Simulation summary

Formula	System	Functional	Remark	Initial-state O 1s binding energy relative to the average for oxygen in the defect-free film [eV]	Initial-state oxygen 1s core-electron binding energy minus that of the same atom without the defect [eV]
amorphous InGaZnO4 (cooled at 3 K/ps)	O atom (bonded to 2 In and 1 Ga; 3.89 Å from the defect) at an O vacancy holding one H (charge +1; as H on metal; the missing O was bonded to 1 In and 2 Ga; nearest metals Ga at 1.5 Å, Ga at 2.0 Å, In at 2.5 Å, In at 3.2 Å and Ga at 3.6 Å)	r2SCAN	not checked against measurements; a learned potential made the glass; includes a lasting rearrangement of the glass; without the cell's charged background, about 0.2 eV higher per unit of positive charge; with the core hole its sign may differ	-0.27	-0.29